Q: What does rev-vdW-DF2 give for the bond-breaking step IrF<sub>6</sub>* → IrF<sub>5</sub>* + F* on silicon-precovered iridium (211), 3.7 Si nm⁻² (slab area 1.09 × 10⁻¹⁴ cm² per cell) (remark: further bonds break past the saddle)?
A: The d<sub>TS</sub>(Ir-F), breaking bond is 2.44 angstrom, the ν‡ (magnitude of the imaginary frequency, fixed slab) is 48 cm⁻¹, the net adsorbate charge at the transition state from Bader analysis is -2.12 e and the change in forward activation energy on including zero-point energy is -0.01 eV.